compound  space group  case  theory  remark  result
Hf3Sn2Se5Te5  P1  neutral Se interstitial, 30-atom cell  r2SCAN+D3(BJ)  -  density of states within about 0.4 eV of the Fermi level 0.246 states/eV per atom
TaRh₂Zn(1 0 0)  I4/mmm  film thickness 6.1 Å  BLYP  -  work function 4.2 eV
FeRhPd(1 1 0)  P4/nmm  film thickness 3.8 Å  PBEsol+SOC  doubtful  magnetic moment 1.4 μB/atom
BaScP₂O₈  P3̄m1  neutral native barium interstitial (Baᵢ), 36-atom supercell  DFT-PBEsol  -  density of states within about 0.4 eV of the Fermi level 0.497 states/eV per atom
Ge₈S₃SeTe₄  P1  neutral fluorine in an interstitial position (Fᵢ), vs. pure elements, 32 atoms/cell  DFT-r2SCAN  doubtful: it includes the strain energy of another functional's geometry  formation energy -2.4 eV
Fe₅Sb₄(1 1 0)  I4/m  film thickness 19.6 Å  DFT-r2SCAN  doubtful: it includes the strain energy of another functional's geometry  surface energy 0.3 J/m2
WMo2S5Te  P3m1  Se substituting for Te, 1 in 7  PBE0  -  calculated widest gap near the Fermi level 0.997 eV; calculated gap between filled and empty levels 0.997 eV
Hf₂Nb₂CN₂(1 0 0)  Imm2  film thickness 6.6 Å  DFT-HSE06  doubtful: it includes the strain energy of another functional's geometry  surface energy 1.7 J/m2
SrNi₂Si  Pmmn  -  DFT (LDA)  doubtful: it includes the strain energy of another functional's geometry  formation energy -0.5 eV/atom
Cu₃AsS₄  Pmn2₁  lead substitutional on copper (Pb_Cu) (site 1 of 2), 1/12 substitution  DFT-PBEsol  -  density of states within about 0.4 eV of the Fermi level 0.247 states/eV per atom
MoIr  -  (110)-oriented film, roughly 10 Å in thickness, corresponding to a {100} face of the cubic parent  vdW-DF-cx  -  work function 4.8 eV
Pd₂Co₃NiSn₈  P1  -  DFT-PBEsol  -  density of states within about 0.4 eV of the Fermi level 0.613 states/eV per atom; shear modulus (Hill average) 51.69 GPa; Young's modulus (Hill average) 135.5 GPa; highest zone-centre vibration of the computed cell 238.8 cm⁻¹; energy of mixing from PdNi2Sn4 and PdCo2Sn4 in the C2/m structure -1.481 meV/atom; Poisson's ratio (Hill average) 0.311
Y2Sc3  I4/mmm  (110) surface, 4.8 Å film  PET-OMAD-S (machine-learned potential)  -  surface energy 0.9 J/m2
Mg₁₄GaSn  P4/mmm  neutral native gallium interstitial (Gaᵢ), 32-atom supercell  r2SCAN-L  -  density of states within about 0.4 eV of the Fermi level 0.389 states/eV per atom
Sc₄Cu₃Ag₃  Amm2  -  WC  -  calculated band gap 0.0 eV
HfMoGe  Pnma  (100) surface, 10.4 Å film  DFT (LDA)  -  density of states within about 0.2 eV of the Fermi level 0.613 states/eV per atom
K₂MgSnTe₄  I4̄2m  -  DFT-r2SCAN  -  hole mass (harmonic mean over directions) 0.650 m_e
CSc2  #164  Na at the Sc position, 1-in-18 replacement  MS1  -  density of states within about 0.4 eV of the Fermi level 0.662 states/eV per atom
MgCdZn₂O₄  P4̄2m  neutral zinc vacancy (V_Zn), vs. pure elements, 32 atoms/cell  PET-OMat-S (machine-learned potential)  -  formation energy 5.4 eV
LaLuB4C4  P4/m  -  DFT-PBEsol  -  formation energy -0.4 eV/atom
CsCl-type BaTe  -  neutral tellurium vacancy (V_Te), Ba-rich limit, 32-atom supercell  DFT-PBEsol  -  formation energy -0.2 eV
Sr2ScO3Cl  P4/nmm  -  MACE-MPA-0 (machine-learned potential)  -  shear modulus (Hill average) 40.79 GPa; Young's modulus (Hill average) 102.9 GPa; elastic constant C11 139.8 GPa; elastic constant C12 61.40 GPa; elastic constant C13 39.49 GPa; elastic constant C33 102.5 GPa
BeCdSe₂  Pmc2₁  -  SevenNet-l3i5 (machine-learned potential)  -  bulk modulus 55 GPa
Cs₅CuAs₂(101̄0)  R3̄m  film thickness 8.8 Å  DFT-PBEsol  -  calculated band gap 0.0 eV